First-principles data

- gas-phase dissociative electron attachment e⁻ + SiH2(NMe2) → SiH2⁻ + NMe2: B2GP-PLYP-D3(BJ)//ωB97X-D3(BJ) (remark: not checked against measurements) thermochemical threshold at 0 K 2.03 eV
- β-silicon nitride [P6₃/m, No. 176], Oᵢ-Va_{Si} pair, in its lowest form at each charge: DFT (r2SCAN) (remark: not checked against measurements) V_rel (q = -3, EF = VBM) 7.9 Å³, charge-state -3 relaxation volume, Fermi level pinned to the conduction band edge 0.9 Å³
- free-standing θ-Al₂O₃(100) slab (C2/m) with 6 cation layers, indexed on a 11.8 × 2.9 × 5.6 Å cell, 2×1 cell, with 2 × (O replaced by 2 F) on each face per 33 Å² cell: r2SCAN on r2SCAN+rVV10 geometries (remark: not checked against measurements) γ_surf (mean of both faces, relative to the crystal and free HF and H2O at 0 K) -0.01 J m-2, energy relative to the bulk α (corundum, R-3c) phase and free HF and H2O at 0 K 53.1 meV per cation, energy of the crystal that it was cut from relative to the bulk α (corundum, R-3c) phase 54.6 meV per cation, ΔE per O → 2 F exchange vs. the bare slab (HF in, H₂O out, negative if favorable) -0.819 eV, vacuum-level difference ΔE_vac between the two sides (absolute value) 0.00 eV
- bare Si(100) p(2×2) surface with tilted dimers, N atom (in C2H6N; bonded to 2 C, and to Si of the surface) of reacted SiH(NMe2)3 (split into C4H13N2Si (on Si) and C2H6N (on Si)), coverage 0.85 per nm²: r2SCAN on r2SCAN+rVV10 geometries (remark: other products may be lower) N Bader charge (ground state) -1.52 e, final-state partial charge on N from Bader analysis, including the charge of the core hole -1.35 e, adsorbate's uptake of Bader electrons in response to core ionisation (overstates the charge transfer) 0.22
- cubic ruthenium aluminide [Pm3̄m, No. 221], bound N–vacancy pair, with the vacancy on the Al site,, N next to 1 Al and 4 Ru, one Ru atom moved from its own site to a site of Al: PBEsol on rescaled r2SCAN geometries (remark: not checked against measurements; the lone vacancy reconstructs, with one Ru atom moved from its own site to a site of Al) binding energy of interstitial nitrogen to the vacancy excluding ZPE (positive for attraction) 0.61 eV, vacancy trap binding energy for the nitrogen interstitial (attraction positive, r2SCAN ZPVE included) 0.61 eV
- polar orthorhombic (Pca21) HfO2 with La on 6.25% of the cation sites and compensating vacancies on 1.56% of the O sites, (111) film at 0% biaxial strain, one quasi-random Hf30La2O63 cell, single domain, axis 1 the long one and 3 along the polarization as counted from fluorite: DFT (r2SCAN) (remark: not checked against measurements) piezoelectric strain coefficient d33,f of a clamped thin film, normal to the film plane -3.51 pm/V
- the gas-phase dissociation GaOCl → GaO + Cl: B2GP-PLYP-D3(BJ)//ωB97X-D3(BJ) (remark: not checked against measurements) D_0 3.89 eV
- amorphous InGaO_x (In/Ga = 1/1), Ga atom (bonded to 5 O at 1.85 to 2.18 Å), defect-free, quenched sample 2: DFT (r2SCAN) (remark: such values missed their lab check; a learned potential made the glass; the sign means little, as η is near 1) ⁷¹Ga quadrupolar coupling constant C_Q -21.5 MHz, ηQ 0.90
- the reaction Ni(C2H5)Cl* → Ni(C2H4)Cl* + H* on Al/Ni-terminated NiAl(110): rev-vdW-DF2 (remark: the barrier may be too low, as DFT didn't follow the whole path) C-H bond length in the transition state (breaking bond) 1.44 Å, rigid-slab imaginary frequency at the first-order saddle point, given as a positive number 865 1/cm, net atomic Bader charges summed over the adsorbate in the transition state -0.96 e, zero-point energy correction to the forward activation energy -0.10 eV
- bare (111)-oriented iridium surface, surface Ir atom (bonded to 9 Ir, and to N of the adsorbate; 0.1 Å above the adsorbate-free surface's top heavy atom) beside intact adsorbed HNMe2, coverage 0.98 per nm²: r2SCAN+rVV10 smallest bonded Ir–Ir distance 2.73 Å, maximum Ir–Ir bond length 2.75 Å, iridium–nitrogen bond distance to the adsorbate 2.18 Å
- aqueous reaction with reactants HF and Si(OH)(AsH₂)(SiH₃)₂ and products SiF(OH)(AsH₂)(SiH₃) and SiH₄, undissociated molecules at 1 mol/L in pure water, no explicit solvent: PBE0-D3(BJ)/SMD//B3LYP-D4 (remark: checked against only a few measurements; the continuum hydrates HF too weakly) Gibbs free energy change for the reaction at 25 °C -115.4 kJ/mol
- isolated system of one neutral phosphorus atom and one neutral palladium atom, lowest electronic state found, head-on collision, by centre-of-mass energy: scalar-relativistic CCSD(T) (remark: not checked against measurements) apsis of the collision at 1 eV 1.674 Å, apsis of the collision at 3 eV 1.595 Å, apsis of the collision at 10 eV 1.438 Å, apsis of the collision at 30 eV 1.237 Å, apsis of the collision at 100 eV 1.000 Å, apsis of the collision at 300 eV 0.783 Å
- gaseous SnMe3(GeH3), name: (germyl)trimethyltin: r2SCAN-D4//ωB97X-D3(BJ) (remark: not checked against measurements) first vertical ionization energy 8.88 eV, adiabatic ionisation energy 8.10 eV
- a-In–Ga–Zn–O with cation ratio In:Ga:Zn = 1:1:4, O atom (bonded to 2 Ga and 1 Zn; 2.80 Å from the defect) at an O vacancy holding two H (charge 0; as two H on metals; the missing O was bonded to 1 Ga and 2 Zn; nearest metals Zn at 1.8 Å, Zn at 1.9 Å, Ga at 2.4 Å, Zn at 3.3 Å and Ga at 3.3 Å): DFT (r2SCAN) (remark: not checked against measurements; a learned potential made the glass; with the core hole its sign may differ) initial-state O 1s core-level binding energy shift relative to the O average in the defect-free film 0.32 eV, initial-state O 1s core-level shift (CLS) from the same atom's binding energy in the pristine structure 0.18 eV
- H-doped Σ11 (113)[11̄0] symmetric tilt grain boundary in fcc Cu, most stable interstitial site, one solute atom per 0.85 nm²: DFT (r2SCAN) (remark: this method missed its lab check) energy of the segregated solute minus that of the solute on an interstitial site in bulk Cu -0.11 eV
- gaseous Co(OMe)2, name: dimethoxocobalt: ωB97M-V//ωB97X-D3(BJ) ground-state spin multiplicity (2S + 1) 4
- Hf₀.₅Zr₀.₅O₂ in the antipolar Pbca structure with a cation-site Te doping level of 12.5%, stress-free, one quasi-random Hf14Zr14Te4O64 cell: HSE06 on r2SCAN+rVV10 geometries (remark: not checked against measurements) total energy relative to the ferroelectric orthorhombic phase (Pca21) 13.8 meV per formula unit
- the gas-phase reaction SiF3(OCH2CF3) → SiF3 + OCH2CF3: a collision-limit estimate on PBE0-D3(BJ) (remark: not checked against measurements) common logarithm of an upper bound on the high-pressure-limit rate constant in s⁻¹ at 200 °C -34.7, common logarithm of an upper bound on the high-pressure-limit rate constant in s⁻¹ at 300 °C -25.1, common logarithm of an upper bound on the high-pressure-limit rate constant in s⁻¹ at 400 °C -18.4
- O⁻ production by DEA to gas-phase SiOFBr with SiFBr as the neutral fragment: ωB97M-V//ωB97X-D3(BJ) (remark: not checked against measurements) thermochemical threshold at 0 K 3.81 eV
- bare amorphous InGaZnO₄ substrate, surface Zn atom (bonded to 3 O, and to Cl of the adsorbate; 1.7 Å below the adsorbate-free surface's top heavy atom) beside reacted Si2Cl6 (split into Cl5Si2 (on O and Zn) and Cl (on Ga)), coverage 0.86 per nm²: r2SCAN ΔSCF on r2SCAN+rVV10 geometries (remark: its lab check passed, but had no case like this; one small patch, and a learned potential made the glass; other products may be lower) Zn 2p3/2 core-level shift with respect to the substrate line 0.51 eV, Zn 2p3/2 core-level shift excluding final-state screening, relative to the same line of the substrate 0.47 eV, Zn 2p3/2 core-level shift from the substrate line (final-state part only) 0.04 eV
- one added water molecule (whole or as two hydroxyls) in amorphous In-Ga-Zn oxide (In:Ga:Zn = 2:1:2), at a site beside a void where it rests at charge 0 as two hydroxyls, with O bonded to Zn at 1.90 Å, In at 2.18 Å, and O bonded to Zn at 2.06 Å, Zn at 2.16 Å, Zn at 2.22 Å, Fermi level at the conduction band minimum, against water vapour: HISS (remark: a learned potential made the glass; not checked against measurements, and a related check on crystals missed; without dispersion; one site in one model; includes a lasting rearrangement of the glass) formation energy of the defect in the 0 charge state -0.59 eV
- gas-phase reaction cyclo[C(CH2CH3)(SiCl3)CHCHCHCH] → cyclo[C(CHCH3)CHCHCHCH] + SiHCl3: transition-state theory on r2SCAN-D4//PBE0-D3(BJ) with Lindemann falloff (remark: the same calculation in ωB97M-V missed its lab check on main-group rates) log10 of the pressure-dependent rate constant in s⁻¹ at 300 °C and 100 Pa of N₂ -12.9
- tetragonal TiAlN₂ [I4₁/amd, No. 141], bound F–vacancy pair, with the vacancy on the N site,: RPBE on rescaled r2SCAN geometries (remark: not checked against measurements) log10 of the vacancy-to-host-atom ratio at which half of the fluorine is trapped at 100 °C -70.6, log10 of the vacancy-to-host-atom ratio at which half of the fluorine is trapped at 400 °C -39.2, log10 of the vacancy-to-host-atom ratio at which half of the fluorine is trapped at 800 °C -24.7
- amorphous In-Ga-Zn oxide (In:Ga:Zn = 1:3:6), O atom (bonded to 2 Ga and 1 Zn; 2.95 Å from the defect) at an O vacancy holding one H (charge +1; as H on metal; the missing O was bonded to 1 In, 1 Ga and 1 Zn; nearest metals Ga at 2.0 Å, Zn at 2.3 Å, In at 2.7 Å, Zn at 3.3 Å and Zn at 3.5 Å): DFT (r2SCAN) (remark: such values missed their lab check; a learned potential made the glass; includes a lasting rearrangement of the glass) ¹⁷O NMR quadrupolar coupling parameter C_Q 5.14 MHz, ηQ 0.47